First-principles data

Calculations on one Ne atom in hydrogenated amorphous SiC with 42 atomic percent hydrogen (simulated as Si40C44H60) (energetically preferred site in one glass model, centered 2.37 Å from the nearest atom of the unperturbed network, closest approach Ne–H at 2.42 Å) with rev-vdW-DF2 on r²SCAN+rVV10 geometries (remark: not checked against measurements; the glass is a bond-switching model) yield a solution energy (from the free gas, negative if bound) of -0.04 eV.
With PBEsol on rescaled r²SCAN geometries, we obtain for a freestanding 4.97-nm-thick (0001)-oriented thin film of tungsten carbide (WC) [P-6m2] (thickness 35 atomic layers, two W-terminated surfaces, T = 300 K, I ∥ [11-20]) (remark: not checked against measurements) a ballistic conductance per width (Fermi level shifted by -0.2 eV) of 26.4 G₀/nm, a ballistic conductance per width (Fermi level shifted by -0.1 eV) of 23.8 G₀/nm, a ballistic conductance per width (Fermi level shifted by +0.1 eV) of 18.4 G₀/nm and a ballistic conductance per width (Fermi level shifted by +0.2 eV) of 16.3 G₀/nm.
With r²SCAN, we obtain for the H–F complex (H_i–F_i) in m-hafnium oxide (defect charge of 0) (remark: such values missed their lab check, which had only other elements; the frozen core may make Hf's shifts 10 to 20% too large) an initial-state Hf 4f binding-energy shift from the perfect crystal (one atom 1.9 Å from the defect's centre) of 0.17 eV, an initial-state Hf 4f binding-energy shift from the perfect crystal (one atom 2.0 Å from the defect's centre) of 0.35 eV, an initial-state Hf 4f binding-energy shift from the perfect crystal (one atom 2.4 Å from the defect's centre) of 0.24 eV, an initial-state Hf 4f binding-energy shift from the perfect crystal (one atom 3.7 Å from the defect's centre) of 0.27 eV and an initial-state Hf 4f binding-energy shift from the perfect crystal (one atom 4.0 Å from the defect's centre) of 0.01 eV.
Calculations on the reaction SiCl3* + H* → SiCl2* + HCl(g) (elimination from an adsorbed fragment; the group's Cl leaves with the other site's H, and its Si atom bonds to that site) at two bonded surface atoms (Si-SiCl3 and Si-H) on otherwise H-terminated Si(110) (cell area 1.25 nm²) with HSE06-D3(BJ)//r²SCAN+rVV10 (remark: its k-points omit Γ, so the gap may be too wide) yield a computed gap of the thin slab with its surface states (before the step) of 2.50 eV, a highest occupied level of the slab (before the step, relative to vacuum) of -5.88 eV, a lowest unoccupied level of the slab (before the step, relative to vacuum) of -3.38 eV, a computed gap of the thin slab with its surface states (at the transition state) of 2.26 eV, a computed gap of the thin slab with its surface states (after the step, with any gaseous product gone) of 2.38 eV and a highest occupied level of the slab (after the step, with any gaseous product gone, relative to vacuum) of -5.75 eV.
With HSE06 on r²SCAN geometries, we obtain for an O atom (neighbours Ga at 1.85 Å (which has 4 O), Ga at 1.86 Å (4 O), Zn at 2.00 Å (4 O); 2.83 Å from the defect) at an O vacancy (charge +2; the missing O was bonded to 1 In and 2 Ga; nearest metals In at 2.1 Å, Ga at 2.6 Å, Ga at 2.7 Å, Ga at 2.8 Å and Zn at 3.0 Å) in glassy InGaZnO4 (remark: such values missed their lab check; a learned potential made the glass; includes a lasting rearrangement of the glass) a quadrupole coupling C_Q of ¹⁷O of 5.37 MHz and a field-gradient asymmetry η of 0.78.
With rev-vdW-DF2, we obtain for IrF on Ir(111) with 3.9 preadsorbed C atoms per nm² (supercell area of 1.03 nm²) (remark: the search may have missed a lower arrangement of the layer) a shortest bond from adsorbate Ir to surface Ir of 2.60 Å and a Ir-F bond length within the adsorbate of 1.88 Å.
Calculations on Sb-doped SnO2 (P42/mnm, 2.08% of Sn sites substituted, 5.7×10²⁰ cm⁻³) (regularly spaced neutral dopants, constrained to the pristine r2SCAN cell, no SO coupling) with r²SCAN (remark: not checked against measurements) yield a Fermi level above the conduction band edge (undoped host with as many electrons in rigid bands) of 0.899 eV and a density of states at the Fermi level (undoped host with as many electrons in rigid bands) of 1.2e+21 per eV per cm³.
Calculations on a C atom (in C4F6; bonded to 2 F and C, and to O of the surface) of reacted hexafluorobutadiene (inserted into a surface Si-O bond) on dehydrated a-SiO2 (strained, exposed Si sites, 1.4 free OH nm⁻²) (surface coverage 0.69 nm⁻²) with r²SCAN on r²SCAN+rVV10 geometries (remark: one small patch, and a learned potential made the glass; the surface is metastable, as it has a lower form; other products may be lower) yield a Bader charge of C (ground state) of 1.84 e, a Bader charge of C (with the core hole, counting its charge) of 0.80 e and an adsorbate's gain of Bader electrons with the core hole (which overstates the charge transfer) of 0.71.